First-principles data

carbon on the oxygen site near the interface of a-HfO2 on a-InGa3Zn2O8, 6.8 Å into the a-InGa3Zn2O8 from interface 2 | HISS (remark: one site in one model; one charge is only metastable; the glass itself may hold the carrier; includes a wider rearrangement of the stack; the same calculation in HSE06 missed its lab check) | E(+2/+1) − EV, with EV of amorphous InGa3Zn2O8: 4.66 eV